Simulation summary

| formula | symmetry | case | theory | remark | result |
|---|---|---|---|---|---|
| PbTaNbO6 | P1 | - | sX-LDA | - | calculated band gap E_g 3.75 eV |
| Hf4MgN2Te | P-6m2 | - | LAK | doubtful: it includes the strain energy of another functional's geometry | ΔH_f -0.87 eV atom⁻¹ |
| PbSbAsO6 | P312 | - | PBEsol | - | Θ_D (elastic) 381.0 K |
| NaHS | P21/m | on the lattice of NaHSe | SevenNet-0+D3(BJ) (machine-learned potential) | - | bulk modulus 11 GPa |
| Ta5WCr4 | P4/mmm | 3 GPa | HISS | - | DOS near E_F (about ±0.2 eV) 0.811 states/eV per atom |
| NaMg2AlSeS3 | Cm | - | HSE06 | - | calculated direct gap E_g,dir 4.215 eV |
| Ag2MnSiS4 | I-42m | moments aligned in the same direction | HSE06 | - | highest spin moment of any atom 4.256 Bohr magnetons |
| Sn2ZrS4Te2 | P-3m1 | - | LDA | - | DOS near E_F (about ±0.2 eV) 0.297 states/eV per atom |
| BaSiH6 | Fm-3m | - | PBEsol | - | CBM effective mass 0.41 mₑ |
| HfOSe | P4/nmm | -2.25% (110) biaxial strain, out-of-plane dimension fixed | HSE06 | - | average nearest-neighbor distance 2.362 Å; minimum distance from Se to its nearest neighbors 2.771 Å; maximum distance from Se to its first-shell neighbors 3.050 Å |
| In3B4N4P3 | R3m | - | r2SCAN+rVV10 | - | ΔH_f 0.05 eV atom⁻¹ |
| Lu2Re2C3 | C2/m | - | r2SCAN | - | ΔH_f -0.39 eV atom⁻¹ |